DFT results

DFT (r2SCAN) run on InGaZnO4 (amorphous, low density, 5.53 g/cm³), O atom (bonded to 1 In, 1 Ga and 2 Zn at 1.86 to 2.33 Å), quenched sample no. 2, free of defects (remark: such values missed their lab check; a learned potential made the glass) finished: quadrupole coupling C_Q of ¹⁷O = -3.46 MHz, field-gradient asymmetry η = 0.66
LAK on r²SCAN geometries run on amorphous Ga2O3, O atom (bonded to 3 Ga; 3.55 Å from the defect) at interstitial H (charge -1; as H on metal; nearest metals Ga at 1.6 Å, Ga at 2.3 Å, Ga at 2.6 Å, Ga at 2.7 Å and Ga at 3.1 Å) (remark: such values missed their lab check; a learned potential made the glass; usually not the lowest form at this charge; includes a lasting rearrangement of the glass) finished: quadrupole coupling C_Q of ¹⁷O = 6.13 MHz
HSE06 on r²SCAN geometries run on amorphous indium gallium oxide with an atomic In:Ga ratio of 2:1, O atom (bonded to 1 In and 2 Ga; 2.83 Å from the defect) at an O vacancy holding one H (charge +1; as H on metal; the missing O was bonded to 3 In and 1 Ga; nearest metals In at 2.1 Å, Ga at 2.1 Å, In at 2.4 Å, In at 2.6 Å and In at 3.3 Å) (remark: such values missed their lab check; a learned potential made the glass) finished: quadrupole coupling C_Q of ¹⁷O = 6.15 MHz